1. RuAuGe₂ (Pmn2₁), (100) slab, 3.7 Å film: PW91 DOS within ~0.2 eV of E_F 0.823 states/eV per atom